{"compound": "HCHO adsorbed on the Mo (321) facet", "method": "detailed balance with unit sticking on RPBE//rev-vdW-DF2", "remark": "the same calculation in rev-vdW-DF2 missed its lab check on binding energies", "log10 of the rate constant for desorption in s⁻¹ at 200 °C": -1.0, "log10 of the rate constant for desorption in s⁻¹ at 300 °C": 2.2, "log10 of the rate constant for desorption in s⁻¹ at 400 °C": 4.3}